DFT results

| formula | space group | case | theory | result |
|---|---|---|---|---|
| Ga3AlSb4 | Amm2 | +2% uniaxial strain along [010], other dimensions held | DFT (LDA) | mean distance to the nearest neighbour 2.641 Å; shortest distance from Ga to its first shell of neighbours 2.637 Å; longest distance from Ga to its first shell of neighbours 2.658 Å |
| SnMgO₃ | R32 | +2.4% uniaxial strain along [11-20], other dimensions held | DFT-PBEsol | mean distance to the nearest neighbour 2.058 Å; shortest distance from O to its first shell of neighbours 2.054 Å; longest distance from O to its first shell of neighbours 2.245 Å |
| ZrSi₃O₈ | P3 | on the lattice of TiSi3O8 | DFT-PBE | mean distance to the nearest neighbour 1.643 Å; mean distance from the Zr site to its 4 nearest neighbours 1.950 Å |
| NbLaSe₄ | I4₁/a | -3% biaxial strain in the (001) plane, other dimensions held | DFT-PBE | mean distance to the nearest neighbour 2.510 Å; shortest distance from Nb to its first shell of neighbours 2.406 Å; longest distance from Nb to its first shell of neighbours 2.406 Å |